Calculated properties

PBEsol predicts that TaVSiC3 [P3m1] has a bulk modulus of 215 GPa.
PBEsol gives ZnGa2STe3 [P1] a bulk modulus of 37 GPa.
PET-OMat-S (machine-learned potential) predicts that NiGa2Se4 [I-4] has a bulk modulus of 33 GPa.
PBEsol+D3 gives In4P2BiSb [P-4m2] a bulk modulus of 54 GPa.
PET-MAD-S 1.6 (machine-learned potential) predicts that Bi2ScO4Br [P4/mmm] has a bulk modulus of 79 GPa.
PET-OMat-S (machine-learned potential) predicts that Al2ZnV [I-4m2] has a bulk modulus of 113 GPa.
PET-OMat-S (machine-learned potential) gives Pd2RbCs3Te4 [C2] a bulk modulus of 21 GPa.
PET-OMAD-S (machine-learned potential) gives ScLaAl2Si2 [P-3m1] a bulk modulus of 80 GPa.